Simulation summary

Calculations on the recoil ejection of H2O from the surface of OH-terminated a-InGaZnO4, reconstructed, then dosed with HCl at 5.2 nm⁻² (kick along the outward normal to the group H2O as a whole, which has no covalent bonds to the surface and whose O lies 1.08 Å below the highest atom, 1.16 nm² cell at 0 K, one trajectory after a recoil of 1.122 eV) with r²SCAN molecular dynamics (remark: may be off, as the trajectory didn't conserve energy well; a learned potential made the glass) yield a ΔE_pot(t = 16.3 fs) of 0.26 eV, a ΔE_pot(t = 34.3 fs) of 0.47 eV, a ΔE_pot(t = 55.3 fs) of 0.66 eV, a ΔE_pot(t = 79.3 fs) of 0.74 eV, a ΔE_pot(t = 106.3 fs) of 0.79 eV and a ΔE_pot(t = 134.8 fs) of 0.86 eV.
Calculations on the recoil ejection of P from the surface of bare InP(110) (kick along the outward normal to the P atom, which has 3 P-In bonds to the surface and lies 0.01 Å below the highest atom, 1.47 nm² cell at 0 K, one trajectory after a recoil of 6.791 eV) with r²SCAN molecular dynamics yield a ΔE_pot(t = 8.34 fs) of 0.72 eV, a ΔE_pot(t = 17.64 fs) of 2.28 eV, a ΔE_pot(t = 26.81 fs) of 3.56 eV, a ΔE_pot(t = 40.29 fs) of 4.45 eV, a ΔE_pot(t = 56.26 fs) of 4.88 eV and a ΔE_pot(t = 77.59 fs) of 5.10 eV.
Calculations on one impact of a neutral 25 eV Cl atom on F-Si(100)(2×1) with one Si-F bond on each dimer atom (incident along the normal, on a line that passes 1.31 Å from Si 2.5 Å below the top and 0.63 Å from Si 3.9 Å below the top, slab at 0 K, depths below the host's highest atom, negative above it) with r²SCAN molecular dynamics (remark: one trajectory, not a mean) yield a ΔE_pot(t = 33.2 fs) of -0.97 eV, a ΔE_pot(t = 38.6 fs) of 0.10 eV, a ΔE_pot(t = 62.6 fs) of 10.99 eV, a ΔE_pot(t = 125.6 fs) of 16.24 eV, a ΔE_pot(t = 237.1 fs) of 10.17 eV and a ΔE_pot(t = 343.9 fs) of 10.04 eV.
Calculations on the recoil ejection of F from the surface of MgO(100) with each replaced O exchanged for 2 F, 2.8 per nm², starting from the bare surface (kick along the outward normal to the F atom, which has 4 F-Mg bonds to the surface and lies 2.01 Å below the highest atom, 1.41 nm² cell at 0 K, one trajectory after a recoil of 17.41 eV) with r²SCAN molecular dynamics yield a ΔE_pot(t = 4.09 fs) of 1.04 eV, a ΔE_pot(t = 8.42 fs) of 3.75 eV, a ΔE_pot(t = 12.45 fs) of 5.85 eV, a ΔE_pot(t = 17.79 fs) of 5.45 eV, a ΔE_pot(t = 24.25 fs) of 5.26 eV and a ΔE_pot(t = 29.97 fs) of 6.33 eV.
With r²SCAN molecular dynamics, we obtain for the recoil ejection of Cu from the surface of bare Cu2O(111) slab (kick along the outward normal to the Cu atom, which has 1 Cu-O bond to the surface and lies 1.23 Å below the highest atom, 1.24 nm² cell at 0 K, one trajectory after a recoil of 4.418 eV) (remark: may be off, as the trajectory didn't conserve energy well) a ΔE_pot(t = 15.23 fs) of 0.43 eV, a ΔE_pot(t = 31.24 fs) of 0.97 eV, a ΔE_pot(t = 45.57 fs) of 1.42 eV, a ΔE_pot(t = 63.57 fs) of 2.01 eV, a ΔE_pot(t = 84.57 fs) of 2.61 eV and a ΔE_pot(t = 108.57 fs) of 3.14 eV.
Calculations on one impact of a neutral 50 eV Ar atom on Si3N4 (amorphous, with F and NH, rearranged) (incident at 30° from the normal, on a line that passes 1.59 Å from H 1.0 Å below the top and 1.66 Å from N 1.8 Å below the top, slab at 0 K, depths below the host's highest atom, negative above it) with r²SCAN molecular dynamics (remark: one trajectory, not a mean; a learned potential made the glass) yield a ΔE_pot(t = 27.5 fs) of 19.83 eV, a ΔE_pot(t = 28.8 fs) of 21.97 eV, a ΔE_pot(t = 101.9 fs) of 29.79 eV, a ΔE_pot(t = 247.8 fs) of 20.88 eV, a ΔE_pot(t = 369.3 fs) of 18.71 eV and a ΔE_pot(t = 531.3 fs) of 15.90 eV.
Calculations on the recoil ejection of AlO from the surface of pristine Al(111) after an uptake of 7.3 O atoms nm⁻² (kick along the outward normal to the group AlO as a whole with ligands that it shared with its neighbours, which has 8 Al-Al, 1 Al-O and 2 O-Al bonds to the surface and whose Al lies 0.70 Å below the highest atom, 0.83 nm² cell at 0 K, one trajectory after a recoil of 11.66 eV) with r²SCAN molecular dynamics yield a ΔE_pot(t = 72.67 fs) of 5.90 eV, a ΔE_pot(t = 96.2 fs) of 6.11 eV, a ΔE_pot(t = 123.93 fs) of 7.51 eV and a ΔE_pot(t = 159.97 fs) of 7.72 eV.
Calculations on one impact of a neutral 25 eV Ar atom on bare W(110) plus 14.2 F/nm² (incident along the normal, on a line that passes 1.68 Å from F 1.6 Å above the top and 1.37 Å from F 1.3 Å above the top, slab at 0 K, depths below the host's highest atom, negative above it) with r²SCAN molecular dynamics (remark: one trajectory, not a mean) yield a ΔE_pot(t = 44.2 fs) of 14.95 eV, a ΔE_pot(t = 63.5 fs) of 11.39 eV, a ΔE_pot(t = 77.5 fs) of 11.99 eV, a ΔE_pot(t = 90.9 fs) of 13.48 eV, a ΔE_pot(t = 103.8 fs) of 13.39 eV and a ΔE_pot(t = 116.7 fs) of 13.34 eV.
With r²SCAN molecular dynamics, we obtain for the recoil ejection of CuH from the surface of pristine Cu(111) after an uptake of 6.1 H atoms nm⁻² (kick along the outward normal to the group CuH as a whole with ligands that it shared with its neighbours, which has 9 Cu-Cu, 1 Cu-H and 2 H-Cu bonds to the surface and whose Cu lies 0.94 Å below the highest atom, 0.66 nm² cell at 0 K, one trajectory after a recoil of 5.365 eV) a ΔE_pot(t = 13.99 fs) of 0.30 eV, a ΔE_pot(t = 27.11 fs) of 0.81 eV, a ΔE_pot(t = 40.22 fs) of 1.48 eV, a ΔE_pot(t = 55.62 fs) of 2.39 eV, a ΔE_pot(t = 75.42 fs) of 3.46 eV and a ΔE_pot(t = 99.62 fs) of 4.37 eV.
Calculations on one impact of a neutral 50 eV Ar atom on monoclinic HfO2(-111) after fluorination to a coverage of 18.3 F/nm² (incident at 75° from the normal, on a line that passes 1.62 Å from F 0.6 Å above the top and 1.93 Å from F 1.8 Å above the top, slab at 0 K, depths below the host's highest atom, negative above it) with r²SCAN molecular dynamics (remark: one trajectory, not a mean) yield a ΔE_pot(t = 154.1 fs) of 6.30 eV and a ΔE_pot(t = 237.7 fs) of 6.15 eV.
Calculations on the recoil ejection of H2O from the surface of hydroxylated monoclinic ZrO2(-111), with 2.3 terminal OH, 2.3 bridging OH and 2.3 H2O per nm² (kick along the outward normal to the group H2O as a whole, which has 1 O-Zr bond to the surface and whose O lies 0.23 Å below the highest atom, 1.33 nm² cell at 0 K, one trajectory after a recoil of 1.494 eV) with r²SCAN molecular dynamics (remark: may be off, as the trajectory didn't conserve energy well) yield a ΔE_pot(t = 13.3 fs) of 0.36 eV, a ΔE_pot(t = 29.8 fs) of 0.77 eV, a ΔE_pot(t = 49.3 fs) of 0.97 eV, a ΔE_pot(t = 71.8 fs) of 1.08 eV and a ΔE_pot(t = 98.8 fs) of 1.15 eV.
Calculations on the recoil ejection of SiHF from the surface of H-terminated Si0.5Ge0.5(100)-(2×1) (one H per dimer atom) after addition of 3.3 HF per nm² (kick along the outward normal to the group SiHF as a whole, which has 2 Si-Ge bonds to the surface and whose Si lies 3.13 Å below the highest atom, 1.22 nm² cell at 0 K, one trajectory after a recoil of 5.479 eV) with r²SCAN molecular dynamics yield a ΔE_pot(t = 11.8 fs) of 0.86 eV, a ΔE_pot(t = 23.8 fs) of 2.10 eV, a ΔE_pot(t = 40.3 fs) of 3.18 eV, a ΔE_pot(t = 65.8 fs) of 3.95 eV, a ΔE_pot(t = 106.3 fs) of 4.31 eV and a ΔE_pot(t = 154.28 fs) of 4.53 eV.